Calculated properties

| Crystal | Space group | Theory | Bulk modulus [GPa] |
|---|---|---|---|
| FeO₃Rh | R3m | r2SCAN+U | 215 |
| Nb5Sn3 | I4/mcm | r²SCAN | 159 |